Computed values

Calculations on Cu2InGaO4 (space group P-3m1) (+2.4% biaxial strain in the (0001) plane) with MACE-MPA-0 (machine-learned potential) yield an energy difference ΔE with respect to the unstrained lattice of 9.668 meV per atom and a mean in-plane stress (negative in compression) of 4.770 GPa.

Calculations on GeSi2O6 (space group C222) (+3% uniaxial strain along [010]) with DFT-PBEsol yield an energy difference ΔE with respect to the unstrained lattice of 3.447 meV per atom and an applied uniaxial stress (σ > 0 for tension) of 2.656 GPa.

Calculations on Sn3Ge3N8 (space group Pm) (+2.25% biaxial strain in the (001) plane) with DFT-PBEsol yield an energy difference ΔE with respect to the unstrained lattice of 7.732 meV per atom and a mean in-plane stress (negative in compression) of 4.087 GPa.

Calculations on Ba2NbZrO6 (space group P4/mmm) (-4.5% biaxial strain in the (100) plane) with DFT-PBEsol (remark: doubtful) yield an energy difference ΔE with respect to the unstrained lattice of 78.36 meV per atom.

Calculations on Mg4SeTe3 (space group P3m1) (-1.5% biaxial strain in the (0001) plane) with DFT (LDA) yield an energy difference ΔE with respect to the unstrained lattice of 2.878 meV per atom and a mean in-plane stress (negative in compression) of -0.999 GPa.

Calculations on a nanosheet of stannous selenide (-2% biaxial strain in its plane) with PET-OMat-S (machine-learned potential) yield an energy difference ΔE with respect to the unstrained lattice of 6.932 meV per atom and a mean in-plane stress (σxx + σyy)/2 (negative in compression) of -1.243 N/m.

With DFT (r2SCAN), we obtain for Co2InSb (space group P21) (-1.5% uniaxial strain along [001]) an energy difference ΔE with respect to the unstrained lattice of 1.421 meV per atom and an applied uniaxial stress (σ > 0 for tension) of -1.883 GPa.

Calculations on wurtzite indium monoantimonide (+1.6% uniaxial strain along [1-100]) with SevenNet-0 (machine-learned potential) yield an energy difference ΔE with respect to the unstrained lattice of 1.036 meV per atom and an applied uniaxial stress (σ > 0 for tension) of 0.568 GPa.

Calculations on BaSrTi2O6 (space group Amm2) (-1.5% biaxial strain in the (001) plane) with rigid-ion Morse (force field) (remark: doubtful) yield an energy difference ΔE with respect to the unstrained lattice of 4.157 meV per atom and a mean in-plane stress (negative in compression) of -3.639 GPa.

With SevenNet-0 (machine-learned potential), we obtain for a nanosheet of MoReSe4 (+1% biaxial strain in its plane) an energy difference ΔE with respect to the unstrained lattice of 1.943 meV per atom and a mean in-plane stress (σxx + σyy)/2 (negative in compression) of 0.938 N/m.

Calculations on W3MoSi8 (space group P2/m) (+3% biaxial strain in the (010) plane, other dimensions held) with PET-MAD-S 1.6 (machine-learned potential) yield an energy difference ΔE with respect to the unstrained lattice of 37.43 meV per atom and a mean in-plane stress (negative in compression) of 14.02 GPa.

Calculations on half-Heusler ZrNiSn (space group F-43m) (+2% biaxial strain in the (001) plane, other dimensions held) with DFT (LDA) yield an energy difference ΔE with respect to the unstrained lattice of 15.12 meV per atom and a mean in-plane stress (negative in compression) of 6.386 GPa.